crystal & space group & system & theory & remark & result & observed \\
\hline
gaseous isobutene & - & C atom (bonded to 3 H and C; one of 2 alike), molecule in isolation & r2SCAN+rVV10 & - & bond length C-H 1.09 Å; bond length C-C 1.50 Å & - \\
CH3N* → CH3* + N* on Rh(111) & - & - & non-spin-polarized r2SCAN+rVV10//rev-vdW-DF2 in VASP & the same calculation in rev-vdW-DF2 missed its lab check; these minima needn't be the lowest & forward barrier from the local minimum just before the transition state 1.515 eV; reverse barrier from the local minimum just after the transition state 1.172 eV & - \\
monoclinic hafnium oxide & P21/c, #14 & indium replacing hafnium next to silicon replacing hafnium, charge -1, C1 symmetry, local vibrational mode: the highest of 2, mainly a stretch of O-Si & DFT (r2SCAN) & its lab check passed, but had no case like this & harmonic wavenumber 964 cm-1; harmonic wavenumber (³⁰Si in place of ²⁸Si at the defect's Si) 959 cm-1; harmonic wavenumber (¹⁸O in place of ¹⁶O at an O 1.63 Å from the defect's Si) 924 cm-1 & - \\
isolated Si⁰–Sb⁰ atom pair & - & lowest-energy electronic solution found, vs. two non-interacting atoms & scalar-relativistic MP2 & not checked against measurements & interaction energy (0.7 Å apart) 484.2 eV; interaction energy (0.8 Å apart) 293.8 eV; interaction energy (0.9 Å apart) 181.6 eV; interaction energy (1 Å apart) 116.0 eV; interaction energy (1.1 Å apart) 76.20 eV; interaction energy (1.2 Å apart) 50.91 eV & - \\
the aqueous cleavage of the Si-Si bond of SiF3-SiH3 (a cluster model of silicon) by OH⁻ & - & 3 further explicit waters, etchant at 1 mol/L, associative path & ωB97M-V/SMD//B3LYP-D4 & this method missed its lab check & electronic energy of the fourth transition state relative to the separated reactants (2 H transfers) -67.4 kJ/mol; electronic energy of the product complex relative to the separated reactants -254.4 kJ/mol & - \\
CNH* → CN* + H* on Mo(321) & - & - & harmonic transition-state theory on r2SCAN+rVV10//rev-vdW-DF2 & the same calculation in rev-vdW-DF2 missed its lab check on barriers & log10 of the forward rate constant in s⁻¹ (200 °C) 4.2; log10 of the forward rate constant in s⁻¹ (300 °C) 5.8; log10 of the forward rate constant in s⁻¹ (400 °C) 6.9; log10 of the backward rate constant in s⁻¹ (300 °C, per site at unit coverages) -3.7 & - \\
NF3/h-BN (freestanding monolayer) & - & molecularly adsorbed at 0.74 per nm² & r2SCAN+rVV10 & - & deformation energy of the surface 0.00 eV; deformation energy of the adsorbate 0.00 eV; interaction energy of the deformed adsorbate and surface -0.20 eV; nonlocal dispersion term of the adsorption energy -0.13 eV; zero-point energy change on adsorption 0.01 eV; highest harmonic wavenumber of the adsorbate 1041 cm-1 & - \\
reaction cyclo[C(C(C)(CH2))CHCC(C)CHCH]* → CH2C(C)C(CHC)CHCHCC* on Ru(10-11) & - & - & harmonic transition-state theory on rev-vdW-DF2 & this method missed its lab check on barriers & log10 of the forward rate constant in s⁻¹ (200 °C) 8.7; log10 of the forward rate constant in s⁻¹ (300 °C) 9.5; log10 of the forward rate constant in s⁻¹ (400 °C) 10.1; log10 of the backward rate constant in s⁻¹ (300 °C) 6.4 & - \\
Mo_n (n = 5) on an α-cristobalite SiO2(101) slab with 4.9 surface Si-H bonds per nm² & - & energetically preferred 3D or upright adsorption geometry & r2SCAN+rVV10 & - & shortest Mo-Mo distance within the cluster 2.22 Å; shortest distance to a surface H atom 1.83 Å; net Bader charge on the cluster 0.63 e; net Hirshfeld spin moment on the cluster 0.1 μB; adhesion energy against the free cluster frozen in this shape (positive if bound) 2.53 eV & - \\
C at the Ru(0001)/β-Si3N4(0001) coincidence interface & - & one impurity atom per 1.58 nm², near-coincidence match of 25:3 surface cells, in-plane rotation 30°, misfit accommodated by straining Si3N4 2.6% and 2.6% & DFT-PBEsol & the same calculation in r2SCAN missed its lab check; an idealized interface, with no sites tried inside the Si3N4; includes a transfer of charge that parted faces wouldn't have & Rice-Wang change in the work of separation per solute atom (negative if embrittling) (solute on the Si3N4 fracture surface) 0.97 eV & - \\
SiF(a) → F(a) + Si(a) on the NiSi2(111) surface terminated by Si & - & - & r2SCAN+rVV10//rev-vdW-DF2 & the same calculation in rev-vdW-DF2 missed its lab check & activation barrier from the adsorbed reactant 0.55 eV & - \\
sphalerite-structure AlN:Lu (8.33 at.% of cations) & - & fully relaxed, single Al44Lu4N48 SQS & DFT-PBEsol & the same calculation in HSE06 missed its lab check & calculated band gap (counting any defect levels) 3.01 eV & - \\
V3B2 & P4/mbm, #127 & single-crystalline, specularity parameter p = 0, average over crystal orientations & r2SCAN + a Boltzmann size-effect model & not checked against measurements; its bulk resistivity comes from a calculation that missed its lab check & thin-film resistivity at 295 K (5 nm thick) 24.2 μΩ cm; thin-film resistivity at 295 K (10 nm thick) 17.5 μΩ cm; thin-film resistivity at 295 K (20 nm thick) 13.8 μΩ cm; thin-film resistivity at 295 K (50 nm thick) 11.5 μΩ cm & - \\
gas-phase dissociation GeH2(NMe3) → GeH(NMe3) + H & - & - & ωB97M-V//ωB97X-D3(BJ) & not checked against measurements & bond dissociation energy at 0 K 3.03 eV & - \\
substrate-free Hf0.5Zr0.5O2 film 6 cation layers thick, cut parallel to the (010) plane of the monoclinic P21/c crystal & - & alternating Hf and Zr planes, -3% biaxial strain, clean surfaces & HSE06 on r2SCAN+rVV10 geometries & not checked against measurements; the k-mesh can miss a band edge & ionisation energy (face with the higher vacuum level) 9.21 eV; ionisation energy (face with the lower vacuum level) 9.17 eV; electron affinity (face with the higher vacuum level) 3.97 eV; electron affinity (face with the lower vacuum level) 3.93 eV; calculated band gap (counting any surface states) 5.24 eV & - \\
Ge dangling bond (Ge_3≡Ge•) with added Cl near the HfO2/Ge(001) interface & - & in the germanium layer, 0.6 Å away from interface 2 with HfO2, bottom (001) face & hybrid DFT (HSE06) & one site in one model; the site was built around H, so may be tight; a lower structure may be missing; the passivant also bonds to other atoms; includes a wider rearrangement of the stack; not checked against measurements & passivation reaction energy (negative if exothermic) exchanging atoms with Cl2 molecules (Fermi level at mid-gap of Ge) -1.89 eV; passivation reaction energy (negative if exothermic) from HCl, releasing 1/2 H2 (Fermi level at mid-gap of Ge) -0.91 eV & - \\
LaRh2Si2 & I4/mmm & r2SCAN structure & PBEsol + Boltzmann transport with a constant mean free path & the same calculation in r2SCAN missed its lab check; a component's sign depends on the scattering that is assumed & ordinary weak-field Hall coefficient at 295 K (negative if electron-like) (field along a) 2.51 ×10⁻¹⁰ m³/C; ordinary weak-field Hall coefficient at 295 K (negative if electron-like) (field along c) -4.69 ×10⁻¹⁰ m³/C; ordinary weak-field Hall coefficient at 295 K (negative if electron-like) (averaged over directions) 0.111 ×10⁻¹⁰ m³/C & - \\
clean m-ZrO2(-111) & - & reaction Zr* + 2 AlCl3(g) → [2 Al in Zr's place, with 2 Cl adsorbed]* + ZrCl4(g) at a top Zr atom (originally bonded to 6 O), in-plane supercell area: 1.33 nm2 & rev-vdW-DF2//r2SCAN+rVV10 & not checked against measurements & reaction energy of the conversion -2.92 eV & - \\
substitutional defect Br_Se in an unsupported 1T-ZrSe2 sheet one monolayer thick & - & - & hybrid DFT (HSE06) & depends on the cell's size; not checked against measurements & formation energy when neutral (from solid Br and solid Se) -0.01 eV & - \\
gaseous RuC4O4 in the saturated vapor over solid Ru3(CO)12 & - & molecular crystal in the P21/c structure, primitive cell of 4 formula units & r2SCAN+rVV10//rev-vdW-DF2 & the same calculation in rev-vdW-DF2 missed its lab check on differences between like compounds; melting and decomposition are ignored & mole fraction (at the temperature where the vapor pressure is 1 Torr) 3.5e-09 & - \\
(0001) surface of β-Si3N4 terminated by NH2 (6.0 nm⁻²) and NH (6.0 nm⁻²) & - & etch step (*N)2(*NH)SiCl + HF(g) + H2O(g) → (*N)2(*NH)SiF + HCl(g) + H2O(g) (HF replacing Cl, with H2O as the proton's relay), lateral cell size: 1.50 nm² & r2SCAN+rVV10 & - & length of the new Si-F bond in the product 1.62 Å & - \\
rhodium silicide & P213, #198 & rhodium interstitial & r2SCAN + dilute-defect thermodynamics & not checked against measurements & effective formation energy at low temperature (stoichiometric crystal) 4.32 eV & - \\
the reaction Al(CH3)3* → Al(CH3)2* + CH3* on Al-terminated θ-CuAl2(001) precovered with 2.2 hfac per nm² & - & 1.83 nm² cell, hfac: hexafluoroacetylacetonate & rev-vdW-DF2 & this method missed its lab check on clean surfaces' barriers; the surface itself rearranges; counts from the reactant's rearranged layer; the search may have missed a lower arrangement of the layer; it binds differently on the clean surface; the clean surface's cell may differ in width & energy of the transition state less that on the clean surface, both relative to the gas 0.78 eV & - \\
zinc-blende CdS & F-43m & As on S's site & r2SCAN with HSE06 band edges + a polaron self-interaction correction & may be too deep; this method missed its lab check & transition level above valence band (0/-1) 1.15 eV; transition level below conduction band (0/-1) 0.96 eV & CdS (P63mc): defect level above the valence band 750 meV (for As, acceptor) \\